First-principles data

crystal; theory; remark; result
diffusive transport of indium in the bulk of iridium; r²SCAN; this method missed its lab check; "substitutional indium energy relative to the most stable indium state there 0.00 eV; excess energy of the In_Ir–V_Ir defect complex over the most favorable In state there 1.32 eV"
In diffusion along the Σ11 (113)[1-10] symmetric tilt grain boundary in fcc Rh; r²SCAN; this method missed its lab check; "substitutional indium energy relative to the most stable indium state there 0.00 eV; excess energy of the In_Rh–V_Rh defect complex over the most favorable In state there 0.98 eV"
In diffusion along the symmetric tilt grain boundary of hcp Ru with boundary plane (10-12) and tilt axis [1-210]; RPBE; the same calculation in r2SCAN missed its lab check; "substitutional indium energy relative to the most stable indium state there 0.00 eV; excess energy of the In_Ru–V_Ru defect complex over the most favorable In state there 0.90 eV"